We ran HISS on substitutional F on the O site in amorphous In-Ga-O (In:Ga = 3:1) (O site with Ga–O = 1.82 Å and In–O = 2.23, 2.24 Å before defect formation) (remark: a learned potential made the glass; not checked against measurements; one site in one model) and found that its Fermi level, counted upwards from the conduction band minimum, at which the ion takes two electrons and parts into a neutral O vacancy and a distant ion (charge +1) is 0.69 eV.

When an iron-on-boron substitution (Fe(B)) in zinc-blende BN (charge state -2, 3 unpaired electrons, free-carrier scattering neglected, defect concentration 1 × 10²⁰ cm⁻³) is calculated with PBEsol (partly with r2SCAN force constants) + T-matrix and Boltzmann transport (remark: the same calculation in r2SCAN missed its lab check on dopants that give free carriers; the defect's scattering is probably a little low; leaves out scattering by the defect's spin or reorientation; from a small supercell, whose images affect the defect strongly), the κ_L at 200 K is 523 W/mK, the κ_L at 400 K is 283 W/mK and the κ_L at 600 K is 237 W/mK.

When the reaction As-Se + HCl → As-Cl + H-Se of one molecule with one As-Se bond in As2Se3 in non-crystalline form (initial state with the molecule next to one representative site: d(As–Se) = 2.41 Å, ∠As–Se–As = 93°, attacked As neighbors 3 Se, leaving Se neighbors 2 As) is calculated with r2SCAN+rVV10 (remark: a learned potential made the glass), the distance between the attacked As and the leaving Se is 2.45 Å, the separation between the As under attack and the incoming molecule's Cl is 2.94 Å, the Cl(molecule)–H(transferred) distance is 1.40 Å and the r(leaving Se···transferred H) is 2.00 Å.

When the protolysis reaction AlH(CH3)2(g) + HN(CH3)2(g) → Al(N(CH3)2)(CH3)2(g) + H2(g) is calculated with ωB97M-V//ωB97X-D3(BJ) (remark: this method missed its lab check on activation energies), the singlet TS enthalpy relative to isolated reactants (T = 298 K) is -4.3 kJ/mol.

We ran PBE0-D3(BJ)/SMD//B3LYP-D4 on the breaking of the Ga-N bond in a cluster model of GaN, Ga(OH)2(H2O)-NHGa(OH)2(H2O), on reaction with HF2⁻ in the aqueous phase (3 additional explicit H₂O, etchant at 1 mol L⁻¹, path starting with binding of the new group at the metal center) (remark: this method missed its lab check; the change with temperature is unreliable; the metal has fewer neighbors than in many solids, so may react far more easily than its film; the metal may hold too few waters; ωB97M-V's barriers on metals are below measured ones; forms with a further bridge, which can be much lower, were left out) and found that its common logarithm of the transition-state theory (TST) rate per bond per second in 1 molar etchant at 80 °C is 5.4.

We ran ωB97M-V/SMD//B3LYP-D4 on Si-Cl cleavage by HF2⁻(aq) in SiH3-Cl (3 additional explicit water molecules, 1 M etchant, associative mechanism) (remark: this method missed its lab check; no saddle was found, so a constrained structure stands in for it) and found that its free energy of the second transition state (Si–Cl bond breaking) relative to the isolated reactants at 25 °C is -20.3 kJ/mol.

When Sc-substituted polar orthorhombic HfO2 with Sc on 6.25% of cation sites and 1.56% of the O sites vacant to compensate it ((001) film, biaxial strain ε = +2%, one Hf30Sc2O63 quasirandom cell, lowest-lying unconstrained +P to −P path found, 32 f.u.) is calculated with DFT (LDA) (remark: not checked against measurements; the path passes a structure below both polar states), the energy barrier for polarization reversal is 20.1 meV per formula unit.

We ran PBEsol on r2SCAN+rVV10 geometries on perovskite NaTaO3 ((001) film at +2% biaxial strain, space group P1, pseudocubic axes a ≤ b) (remark: not checked against measurements) and found that its mean Na Born charge Z* parallel to a is 1.10 e, its avg. Na Born effective charge (BEC, bb component) is 1.10 e, its average Born effective charge of Na along the c axis is 1.09 e, its mean Ta Born charge Z* parallel to a is 8.01 e, its avg. Ta Born effective charge (BEC, bb component) is 8.34 e and its average Born effective charge of Ta along the c axis is 8.30 e.

When the gas-phase reaction Rh(acac)(cod) + SiH2Cl2 → Rh(SiH2Cl)(acac)(cod)Cl (acac: acetylacetonate, cod: 1,5-cyclooctadiene) is calculated with transition-state theory with Eckart tunneling on PW6B95-D3(BJ)//ωB97X-D3(BJ) (remark: the same calculation in ωB97M-V missed its lab check on rates; a lower saddle may exist; may be far slower at low pressure), the base-10 logarithm of the limiting high-pressure rate constant k_∞ in cm³ molecule⁻¹ s⁻¹ at 100 °C is -24.3, the base-10 logarithm of the limiting high-pressure rate constant k_∞ in cm³ molecule⁻¹ s⁻¹ at 200 °C is -22.5, the base-10 logarithm of the limiting high-pressure rate constant k_∞ in cm³ molecule⁻¹ s⁻¹ at 300 °C is -21.3 and the base-10 logarithm of the limiting high-pressure rate constant k_∞ in cm³ molecule⁻¹ s⁻¹ at 400 °C is -20.4.

We ran ωB97X-D3(BJ) on the gas-phase oxidative addition of H2O to Ir(CH2CHCH2)(CO)3 to form IrH(CH2CHCH2)(OH)(CO)3 and found that its entropy change of the reaction at 298 K and 1 bar is -132.0 J/(mol K) and its ZPE correction to ΔH_rxn is 2.9 kJ/mol.

When a cadmium-on-silicon substitution (Cd(Si)) in zinc-blende SiGe (an ordered alloy, charge -1, spin 1/2, about Cs symmetry, nucleus: Ge with 3 Si at 2.37 to 2.38 Å and 1 Cd at 2.63 Å, with the most spin) is calculated with r2SCAN on HSE06 geometries (remark: sensitive to the k-mesh), the ∫(ρ↑ − ρ↓) dV over the atom's Voronoi cell is 0.258 electrons.

When Fe at the coincidence interface between Cu(111) and bcc Ta(110) (substitutional Cu site, distance to interface 1.2 Å, area per solute atom 0.78 nm², surface unit cell ratio 14:10, rotation angle 10.2°, Ta strain 3.1% and -2.7%) is calculated with DFT (r2SCAN) (remark: not checked against measurements; an idealized interface, with no sites tried inside the Ta), the solute segregation energy, referenced to a substitutional site in bulk Cu (negative values favour segregation) is -0.32 eV.